DFT results

At the r2SCAN level, hexagonal LaZnIn (space group P63mc, no. 186) shows a C11 of 119 GPa, a C12 of 42.9 GPa, a C13 of 36.1 GPa, a C33 of 81.7 GPa and a C44 of 53.3 GPa. According to r2SCAN, triclinic AgZn2WO6 (space group P1, no. 1) has a C11 of 240 GPa, a C12 of 111 GPa, a C13 of 91.6 GPa, a C22 of 218 GPa, a C23 of 72.5 GPa and a C33 of 87.1 GPa. At the r2SCAN level, hexagonal GdNiZn (space group P-62m, no. 189) shows a C11 of 127 GPa, a C12 of 65.1 GPa, a C13 of 76.5 GPa, a C33 of 128 GPa and a C44 of 41.7 GPa. According to r2SCAN, monoclinic Ca3Zn2Ge2 (space group C2/m, no. 12) has a C44 of 39.9 GPa, a C55 of 32.1 GPa, a C66 of 34.7 GPa, a C15 of 17.5 GPa, a C25 of -4.9 GPa and a C35 of 17.5 GPa. According to r2SCAN, orthorhombic LaY3Al2 (space group Pmc21, no. 26) has a C44 of 14.2 GPa, a C55 of 42.3 GPa and a C66 of 38.9 GPa. According to r2SCAN, orthorhombic DyRuSi (space group Pnma, no. 62) has a C11 of 235 GPa, a C12 of 96.2 GPa, a C13 of 97.7 GPa, a C22 of 211 GPa, a C23 of 132 GPa and a C33 of 179 GPa. At the r2SCAN+U+rVV10 level, monoclinic MnC2O4·2H2O (space group C2/c, no. 15) shows a C44 of 7.6 GPa, a C55 of 9.5 GPa, a C66 of 5.8 GPa, a C15 of -0.2 GPa, a C25 of 0.6 GPa and a C35 of 4.9 GPa. According to r2SCAN, cubic Cs2RbBiF6 (space group Fm-3m, no. 225) has a C11 of 66.9 GPa, a C12 of 9.6 GPa and a C44 of 0.9 GPa. At the r2SCAN+rVV10 level, monoclinic AgC12N2H8Cl (space group C2, no. 5) shows a C11 of 37.5 GPa, a C12 of 10.2 GPa, a C13 of 12.4 GPa, a C22 of 34.4 GPa, a C23 of 16.4 GPa and a C33 of 22.8 GPa. According to r2SCAN+U, monoclinic AgCoF5 (space group C2/c, no. 15) has a C46 of -5.8 GPa. According to r2SCAN, cubic Ba2YbSbO6 (space group Fm-3m, no. 225) has a C11 of 287 GPa, a C12 of 77.7 GPa and a C44 of 76.5 GPa. At the r2SCAN+rVV10 level, monoclinic TiIrS4 (space group P2/m, no. 10) shows a C46 of 6.3 GPa. According to r2SCAN, hexagonal Y2PtSi3 (space group P6/mmm, no. 191) has a C11 of 274 GPa, a C12 of 99.1 GPa, a C13 of 49.9 GPa, a C33 of 161 GPa and a C44 of 60.9 GPa. At the r2SCAN level, triclinic La5MgIr3O16 (space group P-1, no. 2) shows a C11 of 240 GPa, a C12 of 116 GPa, a C13 of 112 GPa, a C22 of 241 GPa, a C23 of 111 GPa and a C33 of 217 GPa. At the r2SCAN level, tetragonal UMn4P2 (space group P42/mnm, no. 136) shows a C11 of 152 GPa, a C12 of 27.5 GPa, a C13 of 60.2 GPa, a C33 of 192 GPa, a C44 of 75.2 GPa and a C66 of 74.4 GPa. According to r2SCAN, TaCrSi (space group P-62m) has a C11 of 409 GPa, a C12 of 150 GPa, a C13 of 175 GPa, a C33 of 345 GPa and a C44 of 178 GPa. According to r2SCAN+U, rhombohedral Ba2La2CoTe2O12 (space group R-3, no. 148) has a C11 of 203 GPa, a C12 of 89.2 GPa, a C13 of 60.7 GPa, a C33 of 156 GPa, a C44 of 49.7 GPa and a C14 of 12.9 GPa. At the r2SCAN level, tetragonal AgRuO4 (space group I41/a, no. 88) shows a C16 of -1.2 GPa. According to r2SCAN+rVV10, CuRhF5 (space group C2/c) has a C44 of 8.5 GPa, a C55 of 46.5 GPa, a C66 of 7.7 GPa, a C15 of 42.0 GPa, a C25 of 7.1 GPa and a C35 of 22.1 GPa. According to r2SCAN, tetragonal YbPdF4 (space group I4/mcm, no. 140) has a C11 of 143 GPa, a C12 of 78.5 GPa, a C13 of 81.0 GPa, a C33 of 181 GPa, a C44 of 30.4 GPa and a C66 of 48.4 GPa. At the r2SCAN level, monoclinic Sr2Ca3Rh2 (space group C2/m, no. 12) shows a C44 of 24.1 GPa, a C55 of 15.1 GPa, a C66 of 21.1 GPa, a C15 of -0.8 GPa, a C25 of -0.4 GPa and a C35 of 5.3 GPa. According to r2SCAN, rhombohedral NiPt2Cu (space group R-3m, no. 166) has a C11 of 360 GPa, a C12 of 156 GPa, a C13 of 147 GPa, a C33 of 356 GPa, a C44 of 73.7 GPa and a C14 of 29.7 GPa. According to r2SCAN, La2AlSi3 (space group Imm2) has a C44 of 50.0 GPa, a C55 of 64.2 GPa and a C66 of 58.9 GPa. According to r2SCAN, cubic ScPd6Cu (space group Fm-3m, no. 225) has a C11 of 190 GPa, a C12 of 153 GPa and a C44 of 76.6 GPa. According to r2SCAN, LaY7O12 (space group I212121) has a C11 of 212 GPa, a C12 of 109 GPa, a C13 of 110 GPa, a C22 of 210 GPa, a C23 of 110 GPa and a C33 of 215 GPa. At the r2SCAN level, monoclinic Sc4AsPSe2 (space group P2/m, no. 10) shows a C44 of 72.9 GPa, a C55 of 71.9 GPa, a C66 of 61.7 GPa, a C15 of -17.6 GPa, a C25 of 17.8 GPa and a C35 of 0.0 GPa. At the r2SCAN level, cubic BiCu3O4 (space group Pm-3n, no. 223) shows a C11 of 263 GPa, a C12 of 124 GPa and a C44 of 38.8 GPa. According to r2SCAN+rVV10, monoclinic CH3KO4S (space group P21/c, no. 14) has a C11 of 30.3 GPa, a C12 of 12.5 GPa, a C13 of 15.8 GPa, a C22 of 44.6 GPa, a C23 of 11.6 GPa and a C33 of 46.9 GPa. At the r2SCAN level, monoclinic Y3Mg2Zn2 (space group C2/m, no. 12) shows a C46 of 2.3 GPa. According to r2SCAN, monoclinic Ca2InVO6 (space group P21/c, no. 14) has a C44 of 97.7 GPa, a C55 of 79.8 GPa, a C66 of 85.7 GPa, a C15 of -0.1 GPa, a C25 of -11.3 GPa and a C35 of 16.3 GPa. At the r2SCAN+rVV10 level, triclinic C12H9Br2NO2S (space group P-1, no. 2) shows a C24 of 6.3 GPa, a C25 of 0.1 GPa, a C26 of 0.8 GPa, a C34 of 2.1 GPa, a C35 of -4.6 GPa and a C36 of 0.5 GPa. According to r2SCAN, Rb4B9S9 (space group P-1) has a C11 of 27.9 GPa, a C12 of 13.1 GPa, a C13 of 10.3 GPa, a C22 of 26.6 GPa, a C23 of 10.0 GPa and a C33 of 22.4 GPa.